Calculated properties

Sc2SiSe (No. 63) / PBEsol / energy of formation -1.3 eV per atom
CaCoNiSi2 (No. 119) / PET-OMat-S (machine-learned potential) / energy of formation -0.6 eV per atom
LaPt3 (Pm-3m) / PET-OMAD-S (machine-learned potential) / energy of formation -0.7 eV per atom
YNi2Ge2 (No. 139) / PET-OMat-S (machine-learned potential) / energy of formation -0.7 eV per atom
Sn7Te (No. 225) / PBEsol / energy of formation 0.0 eV per atom
Al6As3Sb2Bi (C2/m) / PBEsol / energy of formation -0.1 eV per atom
IrSi2 (No. 12) / TM (remark: doubtful: it includes the strain energy of another functional's geometry) / energy of formation -0.6 eV per atom
ZrTi2Ta6 (C2/m) / HSE06 / energy of formation 0.1 eV per atom
SrCuF4 (No. 88) / PBEsol / energy of formation -2.6 eV per atom
Cd5Cu (P4/mmm) / SCAN+rVV10 (remark: doubtful: it includes the strain energy of another functional's geometry) / energy of formation 0.1 eV per atom
Cs2SbF6 (No. 225) / SevenNet-0 (machine-learned potential) / energy of formation -2.6 eV per atom
ordered GeS0.25Se0.25Te0.5 (No. 160), ordered R3m structure with 10% unlike-atom pairs / PBEsol / energy of formation -0.2 eV per atom